Computed values

- TiSi in Cmmm, (010) surface, 22.7 Å film: DFT (PBEsol) electron work function 3.66 eV